Simulation summary

Crystal  Space group  System  Functional  Remark  Result
Ba₂La(CO₃)₃F  No. 11  -  a fit to the RPA's screening (on r2SCAN's bands)  -  inverse range of the screening 1.42 Å⁻¹
ThSiN  No. 166  -  r2SCAN meta-GGA  -  calculated least direct gap 0.69 eV
NiTiF₈  No. 15  -  r2SCAN+rVV10  -  volume 11.7 Å³ per atom
Rb5NaAl3O3(BO3)3  P1  -  HSE06 hybrid DFT  -  calculated least direct gap 4.90 eV
NbPt7B  P4/mcc  (100) surface  DFT-LDA  -  work function 5.63 eV
ordered RuTe₀.₂₅Se₁.₇₅  No. 6  -  the study of doping limits (r2SCAN+rVV10, against HSE06's band edges)  -  n-type doping limit below the conduction-band bottom -0.39 eV; p-type doping limit above the valence-band top 0.09 eV
TiVMoN₃  No. 190  -  r2SCAN meta-GGA  -  net magnetic moment 0.00 μB per atom
ordered LaGa₀.₅Al₀.₅O₃  No. 148  V_O  r2SCAN, against HSE06's band edges  -  defect's donor level, below the conduction-band bottom 2.34 eV; defect's deepest level, from the nearer band edge 2.47 eV
ordered CaTe₀.₅Se₀.₅  No. 187  -  r2SCAN+rVV10  -  volume 29.1 Å³ per atom
NaSi₂N₃  No. 44  (112) facet  r2SCAN+rVV10  may be polar  surface energy 2.09 J/m²
Bi₃TaO₇  No. 20  (110) facet  r2SCAN meta-GGA  -  surface energy 0.49 J/m²
Cs₂KLuH₆  No. 225  -  r2SCAN+U ΔSCF, scaled to measurement  -  estimated energy of Ce³⁺'s lowest 4f-5d absorption 2.15 eV
In₂Ga₂V₂O₁₁  No. 150  -  r2SCAN+rVV10  -  volume 12.6 Å³ per atom
NbVO₅  No. 85  -  r2SCAN meta-GGA  -  volume 13.2 Å³ per atom
Zr2N2Te  P-3m1  -  r2SCAN+rVV10  -  density 6.75 g/cm³; energy above competing phases 5 meV/atom; cohesive energy 6.51 eV/atom; states at Fermi level 0.11 per eV per atom
MoCo₃Ni₈  No. 166  (0001) facet, slab: large  RPBE  -  adsorption energy of O by RPBE 0.35 eV